{"formula": "aqueous cleavage of the Si-O bond of SiH-O at a corner of the cage Si4O6, whose other corners bear H (a cluster model of hydrogen silsesquioxane) by F⁻", "case": "3 further explicit waters, etchant at 1 mol/L, associative path", "xc": "ωB97M-V/SMD//B3LYP-D4", "remark": "this method missed its lab check; rough, as its top isn't a saddle", "electronic part (gas phase) of the Gibbs activation barrier at 25 °C [kJ/mol]": -20.6, "solvation part of ΔG_act (continuum model, T = 25 °C) [kJ/mol]": -3.6, "ΔZPE term of the free-energy barrier ΔG‡ at 25 °C [kJ/mol]": 11.6, "thermal enthalpy contribution to ΔG‡ at 25 °C [kJ/mol]": -0.5, "entropic contribution (−TΔS‡) to the Gibbs free energy of activation at 25 °C [kJ/mol]": 56.8}
{"formula": "aqueous-phase rupture of the Ge–O linkage in Ge(OH)3-OSiH3, a cluster mimicking the oxide on SiGe, by the HF2⁻ anion", "case": "3 further explicit waters, etchant at 1 mol/L, associative path", "xc": "ωB97M-V/SMD//B3LYP-D4", "remark": "this method missed its lab check", "electronic part (gas phase) of the Gibbs activation barrier at 25 °C [kJ/mol]": -122.5, "solvation part of ΔG_act (continuum model, T = 25 °C) [kJ/mol]": 81.8, "ΔZPE term of the free-energy barrier ΔG‡ at 25 °C [kJ/mol]": 14.7, "thermal enthalpy contribution to ΔG‡ at 25 °C [kJ/mol]": -2.6, "entropic contribution (−TΔS‡) to the Gibbs free energy of activation at 25 °C [kJ/mol]": 61.7}
{"formula": "Si-Si scission by OH⁻(aq) (Si model cluster: Si(SiH3)2F-SiH3)", "case": "3 further explicit waters, etchant at 1 mol/L, associative path", "xc": "ωB97M-V/SMD//B3LYP-D4", "remark": "this method missed its lab check; rough, as its top isn't a saddle", "electronic part (gas phase) of the Gibbs activation barrier at 25 °C [kJ/mol]": 15.5, "solvation part of ΔG_act (continuum model, T = 25 °C) [kJ/mol]": 14.0, "ΔZPE term of the free-energy barrier ΔG‡ at 25 °C [kJ/mol]": -4.9, "thermal enthalpy contribution to ΔG‡ at 25 °C [kJ/mol]": -2.3, "entropic contribution (−TΔS‡) to the Gibbs free energy of activation at 25 °C [kJ/mol]": 4.0}
{"formula": "bond-breaking attack by aqueous OH⁻, with N(CH3)4⁺ present, on the Si–O bond of the low-k SiOCH model cluster Si(CH3)3–OSiH3", "case": "3 further explicit waters, etchant at 1 mol/L, its parts already together, associative path", "xc": "ωB97M-V/SMD//B3LYP-D4", "remark": "this method missed its lab check", "electronic part (gas phase) of the Gibbs activation barrier at 25 °C [kJ/mol]": -26.3, "solvation part of ΔG_act (continuum model, T = 25 °C) [kJ/mol]": 30.2, "ΔZPE term of the free-energy barrier ΔG‡ at 25 °C [kJ/mol]": 9.4, "thermal enthalpy contribution to ΔG‡ at 25 °C [kJ/mol]": -1.2, "entropic contribution (−TΔS‡) to the Gibbs free energy of activation at 25 °C [kJ/mol]": 56.3}